We ran r2SCAN with a full core hole on an O atom (of a hydroxyl; neighbours Ga at 1.93 Å (which has 4 O), Ga at 2.05 Å (5 O), In at 2.57 Å (5 O); H at 0.982 Å; 0.98 Å from the defect) at interstitial H (charge +1; as a hydroxyl; nearest metals Ga at 2.3 Å, Ga at 2.5 Å, In at 3.2 Å, Ga at 3.4 Å and In at 3.5 Å) in a-InGaZnO4 (cooling rate 270 K/ps) (1 eV line broadening, absolute energy scale set by the measured peak of ZnO) (remark: such values missed their lab check; a learned potential made the glass; includes a lasting rearrangement of the glass) and found that its O K-edge absorption onset at a cross section of 0.25 Mb is 534.19 eV, its O K-edge XAS centroid (528–548 eV) is 539.28 eV and its energy of the absorption maximum in the single-peaked O K-edge spectrum is 537.0 eV.